First-principles data

BaCoS2O8 (C2/m) was studied in r2SCAN, where its largest spin moment on one atom equals 2.664 μB.